[DFT-r2SCAN] MgHfZn3 in Cmcm: real part of the dielectric constant at a wavelength of 633 nm = -3.9, ε2 at 633 nm = 24
[DFT-r2SCAN] Ga₂Ir₃Mg₂ in #166: mean Bader charge on magnesium atoms = 1.58 e, mean Bader charge on iridium atoms = -1.43 e, mean Bader charge on gallium atoms = 0.56 e
[DFT-r2SCAN] CoPdPt2 in R-3m: real part of the dielectric constant at a wavelength of 633 nm = -16, ε2 at 633 nm = 20
[r²SCAN+rVV10] InKRb₂Sb₂ in #72: valence-band separation Ev1 − Ev2 = 0.01 eV